{"compound": "pre-reactive complex of the abstraction Ti(CH3)Cl3 + CH3 → Ti(CH3)Cl2 + CH3Cl in the gas phase", "system": "doublet", "method": "ωB97X-D3(BJ)", "entropy at 298 K and 1 bar relative to the separated reactants [J/(mol K)]": -129.8, "Ti-C distance (additional bond between the two reactants) [Å]": 2.84, "Ti-C Mayer bond order (additional bond between the two reactants)": 0.22, "total Hirshfeld charge on the first reactant's atoms [e]": -0.09, "net spin population on the first reactant's atoms": 0.15}